Calculated properties

compound & symmetry & case & method & remark & result \\
\hline
ZnO & - & substitutional Ag impurity at the Zn site complexed with a substitutional Li impurity at the Zn site (AgZn–LiZn), charge -1, spin 1/2, about Cs symmetry, nucleus: Zn with 4 O at 1.94 to 1.99 Å, 3.0 Å from the atom with the most spin, mean of 2 alike & DD-PBE0 on HSE06 geometries & the isotropic part lacks core polarization & isotropic ⁶⁷Zn hyperfine coupling a -3.75 MHz; axial ⁶⁷Zn hyperfine coupling b (A∥ = a + 2b) -0.55 MHz \\
Mn at the coincidence interface of Mo(110) with two sheets of graphene & - & one solute atom per 1.12 nm², matched at 16:22 surface cells, rotated by 6.2°, graphene strained by -0.1% and -2.6% & r²SCAN+rVV10 & not checked against measurements; an idealized interface, with no sites tried inside the graphene & free-surface segregation energy from a substitutional site in bulk Mo (negative if bound) (solute on the graphene fracture surface) 2.77 eV \\
reaction AlH(CH3)2* → AlH(CH3)* + CH3* on Al-terminated θ-CuAl2(001) precovered with 2.2 hfac per nm² & - & 1.83 nm² cell, hfac: hexafluoroacetylacetonate & rev-vdW-DF2 & this method puts whole depositions too far uphill; the layer rearranges into a lower form than its reference; the surface itself rearranges; the search may have missed a lower arrangement of the layer & reaction energy (each species adsorbed separately) -0.31 eV \\
hydroxylated rutile SnO2 (110) surface with terminal and bridging OH densities of 4.7 and 4.7 nm⁻² respectively & - & reaction O-H* + AlMe3 → O-AlMe2* + CH4 (first ligand exchange), 1.29 nm² surface cell & rev-vdW-DF2//r²SCAN+rVV10 & not checked against measurements; other bonds change too; sensitive to the slab's thickness & adsorption energy before reaction (negative if bound) -1.07 eV; reaction energy (from the separated reactants to the separated products) -2.70 eV; reaction energy (from the separated reactants to the adsorbed products, before desorption) -2.88 eV; desorption energy of the gaseous product 0.18 eV \\
reaction Pt(CH3)2(CO)2* → Pt(CH3)(CO)2* + CH3* on Si-terminated PtSi(011) (axes b < a < c) precovered with 17.7 Pt per nm² & - & surface cell area 1.58 nm² & r²SCAN+rVV10//rev-vdW-DF2 & the same calculation in rev-vdW-DF2 missed its lab check on clean surfaces' barriers & energy of the transition state relative to the gas-phase reactant -2.28 eV \\
bond-switch-generated a-SiO2 of normal density & - & reaction Si-O + HCl → Si-Cl + H-O of one molecule with one Si-O bond, mean from a sample of 3 typical bonds & r²SCAN+rVV10 & this method missed its lab check on reaction energies; the glass is a bond-switching model; at some sites the attacked bond doesn't fully break & reaction energy (from the free gas and the empty glass, negative if favourable) 1.16 eV \\
Al7BN8 & Cm & substitutional Li impurity at the Al site (LiAl), ordered alloy, Wyckoff position 4b, coordinated by 4 N at an average distance of 1.90 Å & DD-RSH-CAM & this charge state isn't settled & distance from the Li atom to its nearest neighbour, N (charge -2) 1.94 Å; displacement of the Li atom from the lattice site (charge -2) 0.09 Å \\
bare tetragonal SrTiO3(001), SrO-ended & - & ordered monolayer of the phosphonic acid C12H27O3P (R-PO(OH)2 → RPO3H* + H*, R = dodecyl, H* on a surface anion), surface density 4.95 molecules per nm², 3 in each cell & rev-vdW-DF2 & this kind of calculation missed its lab check; such tilts were far too large & mean tilt of the tails from the surface normal 29 degrees \\